## AlN, arsenic substitutional on aluminum (As$_{\mathrm{Al}}$), charge -3, spin 1/2, about C1 symmetry, nucleus: N with 4 Al at 1.81 to 2.04 Å, 2.42 Å from the atom with the most spin
hybrid DFT (HSE06) results
remark: this charge is never the stable one
smallest-magnitude principal value of the ¹⁴N hyperfine tensor: 3.21 MHz
principal component of A(¹⁴N) with the second-largest magnitude: 3.62 MHz
largest-magnitude principal value of the ¹⁴N hyperfine tensor: 9.90 MHz
core contribution to A$_{iso}$(¹⁴N): -1.67 MHz

## silylation channel of the gas-phase GaF$_3$ + SiH$_4$ reaction leading to Ga(SiH$_3$)F$_2$ + HF
transition-state theory with Eckart tunneling on CCSD(T)//ωB97X-D3(BJ) results
remark: not checked against measurements; its basis overbinds saddles with such heavy atoms, so the barrier is probably too low
log10 k at 100 °C (high-pressure limit, k in cm³ molecule⁻¹ s⁻¹): -29.0
log10 k at 200 °C (high-pressure limit, k in cm³ molecule⁻¹ s⁻¹): -25.5
log10 k at 300 °C (high-pressure limit, k in cm³ molecule⁻¹ s⁻¹): -23.1
log10 k at 400 °C (high-pressure limit, k in cm³ molecule⁻¹ s⁻¹): -21.4

## isolated neutral Sb–Au atom pair, lowest electronic state found, relative to the separate atoms
scalar-relativistic Hartree-Fock results
remark: not checked against measurements
interaction energy at a separation of 0.9 Å: 529.0 eV
interaction energy at a separation of 1 Å: 337.6 eV
interaction energy at a separation of 1.1 Å: 219.7 eV
interaction energy at a separation of 1.2 Å: 143.7 eV
interaction energy at a separation of 1.3 Å: 93.40 eV
interaction energy at a separation of 1.4 Å: 60.17 eV

## AlHBr adsorbed on the Al/Sc-terminated Al$_3$Sc(111) surface
rev-vdW-DF2 results
shortest interfacial Al–Sc bond, adsorbate Al to surface Sc: 2.68 Å
d$_{min}$(Al_ads-Al_surf): 2.69 Å
shortest interfacial H–Sc bond, adsorbate H to surface Sc: 2.04 Å
d(Al–Br) in the adsorbate: 2.27 Å
d(Al–H) in the adsorbate: 1.68 Å

## dissociative (e,2e) reaction of gas-phase BCl$_3$(OH$_2$) leading to neutral BCl$_2$(OH$_2$) and the Cl⁺ ion
PBE0-D3(BJ)//ωB97X-D3(BJ) results
remark: not checked against measurements
0 K thermochemical limit for the reaction: 17.84 eV

## K2Cu5Te5 (Cmcm), r2SCAN structure, axes a < b < c
LAK results
remark: without dispersion, so weakly bound layers or chains may lie too far apart
areal ballistic conductance for transport normal to the (111) plane: 0.262 ×10¹⁵ S/m²

## amorphous In-Ga-Zn oxide (In:Ga:Zn = 1:4:1), O atom (bonded to 3 Ga; 3.27 Å from the defect) at an O vacancy holding one H (charge -1; as H on metal; the missing O was bonded to 1 In and 2 Ga; nearest metals Ga at 1.7 Å, In at 1.8 Å, Ga at 2.3 Å, Ga at 3.2 Å and Ga at 3.3 Å)
DFT (r2SCAN) results
remark: such values missed their lab check; a learned potential made the glass; metals trap two of the electrons, and in HSE06 such forms are almost never as stable as charge +1
¹⁷O quadrupolar coupling constant C_Q: 4.60 MHz
EFG asymmetry parameter η: 0.48

## tetragonal ZrO$_2$ (P42/nmc) whose cation sites are 6.25% Y and 6.25% Sc and whose O sites are 3.12% vacant for charge compensation, stress-free, one quasi-random Zr28Y2Sc2O62 cell
r2SCAN+rVV10 results
remark: not checked against measurements
Hill average of the bulk modulus, K$_H$: 194 GPa
G$_{VRH}$: 63 GPa

## amorphous In-Ga-Zn oxide (In:Ga:Zn = 2:1:2), O atom (neighbours Ga at 1.92 Å (which has 5 O), Ga at 2.05 Å (5 O), In at 2.40 Å (7 O), In at 2.44 Å (6 O)), defect-free, quenched sample 1
r2SCAN ΔSCF results
remark: not checked against measurements; a learned potential made the glass
O 1s chemical shift in binding energy, referenced to the average of all O sites in the defect-free film: -0.44 eV

## polar orthorhombic HfO$_2$ (S.G. 29, Pca21), 3.12% O site vacancies, uncompensated, (111) film at 0% biaxial strain, Hf32O62 cell, single domain, axis 1 the long one and 3 along the polarization as counted from fluorite
DFT (LDA) results
remark: not checked against measurements
C44: 95 GPa
C55: 102 GPa
C66: 144 GPa

## Ga$_2$O$_3$ in the amorphous phase, O atom (bonded to 3 Ga; 3.66 Å from the defect) at interstitial H (charge +1; as a hydroxyl; nearest metals Ga at 2.4 Å, Ga at 2.6 Å, Ga at 2.6 Å, Ga at 3.1 Å and Ga at 3.4 Å)
DFT (r2SCAN) results
remark: not checked against measurements; a learned potential made the glass; includes a lasting rearrangement of the glass; without the cell's charged background, about 0.2 eV higher per unit of positive charge; with the core hole its sign may differ
initial-state chemical shift of the O 1s binding energy from its mean in the defect-free film: 0.12 eV
initial-state chemical shift of the O 1s XPS binding energy from the same atom's defect-free value: 0.15 eV

## scission of surface-bound CH$_3$C(C)(CH$_3$)NH$_2$ into surface-bound CH$_3$C(C)CH$_3$ and NH$_2$ on Rh(111)
rev-vdW-DF2 results
remark: not checked against measurements
ΔE of reaction with adsorbates at infinite separation: -0.24 eV

## 1,2,4-triazole adsorbed on Co(0001), with a full layer of H in fcc hollows, coverage 1.19 per nm², intact
r2SCAN+rVV10 results
adsorbate charge state from Bader charge analysis (net charge, electron gain negative): 0.00 e
adsorbate-induced work function change: -0.07 eV
absolute Hirshfeld spin moment of the adsorbate: 0.00 Bohr magnetons

## layered hexagonal AlN doped with 41.7 cat% Sc, held flat, clamped to the wurtzite phase's (0001) plane at -2% biaxial strain, one quasi-random Al28Sc20N48 cell
DFT-PBEsol results
remark: not checked against measurements
a: 3.252 Å
lattice parameter c: 4.539 Å

## pristine TiN(100), reaction Ru(chd)(CO)3 → C9H7O3Ru* + H* (by C-H scission, with the H going to the surface's N; Ru(chd)(CO)3 = tricarbonyl(1,3-cyclohexadiene)ruthenium), 1.16 nm² cell, gas at 10 Pa
transition-state theory on r2SCAN+rVV10 results
remark: this method missed its lab check on sticking probabilities; with estimated vibrations
log10 of the prefactor of the reaction from the adsorbed state in s⁻¹ at 250 °C: 13.6
base-10 logarithm of the unimolecular rate constant from the adsorbed state in s⁻¹ at 250 °C: 1.7

## bare Cu(111) surface, ordered monolayer of the carboxylic acid C12H24O2 (R-COOH → RCOO* + ½ H2, R = undecyl), 5.21 molecules per nm², 2 per cell
BEEF-vdW on rev-vdW-DF2 geometries results
remark: not checked against measurements
reaction energy per molecule relative to the uncoated surface and gas-phase molecules (negative = favorable): -1.01 eV
work function Φ of the uncoated substrate: 4.99 eV

## a-InGaZnO (In:Ga:Zn = 1:3:6), O atom (bonded to 2 Ga and 2 Zn; 3.45 Å from the defect) at interstitial H (charge -1; as a hydroxyl; nearest metals Zn at 2.3 Å, Zn at 2.4 Å, Ga at 2.4 Å, Zn at 2.7 Å and Zn at 2.9 Å)
DFT (r2SCAN) results
remark: not checked against measurements; a learned potential made the glass; metals trap two of the electrons, and in HSE06 such forms are almost never as stable as charge +1; without the cell's charged background, about 0.2 eV higher per unit of positive charge; with the core hole its sign may differ
initial-state chemical shift of the O 1s binding energy from its mean in the defect-free film: 0.54 eV
initial-state chemical shift of the O 1s XPS binding energy from the same atom's defect-free value: 0.14 eV

## tetragonal LaPd$_2$Si$_2$ (No. 139), r2SCAN structure
r2SCAN + Boltzmann transport with a constant mean free path results
remark: this method missed its lab check; the bands' parts of the mean Hall coefficient nearly cancel, so unequal scattering could change even its sign
ordinary Hall coefficient R$_0$ at 295 K in a weak field parallel to a (negative for electron-like carriers): 1.62 ×10⁻¹⁰ m³/C
R$_H$ (ordinary, B → 0, B ∥ c, T = 295 K, negative if electron-like): -1.48 ×10⁻¹⁰ m³/C
direction-averaged ordinary low-field Hall coefficient R$_H$ at 295 K (negative for electrons): 0.584 ×10⁻¹⁰ m³/C

## gas-phase reaction HfCp2(NEtMe)2 → HfCp2(NEtMe) + NEtMe
a collision-limit estimate on ωB97M(2)//PBE0-D3(BJ) results
remark: not checked against measurements
log10 of the upper limit to the high-pressure-limit rate constant (s⁻¹) at 200 °C: -14.3
log10 of the upper limit to the high-pressure-limit rate constant (s⁻¹) at 300 °C: -8.1
log10 of the upper limit to the high-pressure-limit rate constant (s⁻¹) at 400 °C: -3.8

## wurtzite-structure GaN with 8.33% of its cation sites occupied by Gd, (0001) film at 0% biaxial strain, one quasi-random Ga44Gd4N48 cell
r2SCAN+rVV10 results
remark: not checked against measurements
a: 3.235 Å
lattice parameter c: 5.220 Å

## Cu diffusion along the Σ3(112)[1-10] symmetric tilt GB in fcc Al
RPBE results
remark: the same calculation in r2SCAN missed its lab check
Cu_Al–V_Al pair migration barrier along [11-1]: 0.90 eV
E$_m$ of the Cu interstitial/interstitialcy along [1-10]: 0.57 eV
E$_m$ of the Cu interstitial/interstitialcy along [11-1]: 1.12 eV

## clean Ru(0001) surface, tricarbonyl(trimethylenemethane)ruthenium adsorbed on a full inhibitor layer of pyridine (bound by pyridine → pyridine*; 2.5 per nm²), 1.57 nm² cell, gas at 10 Pa
transition-state theory on optB88-vdW//r2SCAN+rVV10 results
remark: not checked against measurements; with estimated vibrations
log10 of the equilibrium fractional coverage by the intact molecule at 250 °C, ignoring reactions: -7.4

## gaseous BiF5, name: bismuth pentafluoride
CCSD(T)//ωB97X-D3(BJ) results
remark: not checked against measurements
VIE: 15.25 eV
first adiabatic ionization energy: 13.57 eV
vertical first electron affinity: 3.34 eV
adiabatic electron affinity (AEA): 4.24 eV
anion VDE: 4.99 eV

## one Ru atom on free-standing pristine monolayer 1H-MoSe2
r2SCAN+rVV10 results
remark: not checked against measurements
energy barrier for passing through the monolayer from the landing site: 1.24 eV